DFT results

crystal, symmetry, case, method, result
rhombohedral CeZnPO, "R-3m, #166", -0.75% biaxial strain parallel to (10-10), PBEsol+SOC, mean density of states in a window of roughly ±0.2 eV centred on E_F 1.357 states/eV per atom; max. atomic spin moment m_s 0.797 μ_B; magnitude of the largest atomic orbital magnetic moment 0.681 μ_B
Ti3Co3GeSi2, P-6, "+3% uniaxial strain along [0001], other dimensions held", WC, mean density of states in a window of roughly ±0.2 eV centred on E_F 0.715 states/eV per atom
orthorhombic TaW₇, "Immm, #71", -, N12, mean density of states in a window of roughly ±0.2 eV centred on E_F 0.377 states/eV per atom
orthorhombic WIr₂Co, "Amm2, #38", -, LDA, mean density of states in a window of roughly ±0.2 eV centred on E_F 0.802 states/eV per atom; near-E_F spin polarization 1.16 %; max. atomic spin moment m_s 0.142 μ_B